According to transition-state theory on optB88-vdW//r2SCAN+rVV10 (no better than guessing on published processes), the initial uptake of dicarbonyl(methylcyclopentadienyl)(nitrosyl)molybdenum with no inhibitor on clean (110) surface of molybdenum in comparison with amorphous Ta2O5 bearing 4.7 OH per square nanometer (p_precursor = 10 Pa) (remark: r2SCAN+rVV10 missed its lab check on sticking probabilities; first steps on ideal surfaces, not a film's selectivity; one patch of a glass that a learned potential made; the slab has a lower form; this approach missed its lab check on selectivity; uptake on Mo(110) may be too high; uptake on Ta2O5 may be too high) has a log10 uptake rate on Mo(110) minus log10 uptake rate on Ta2O5 at 250 °C of 2.8 and a log10 uptake rate on Mo(110) minus log10 uptake rate on Ta2O5 at 350 °C of 3.2.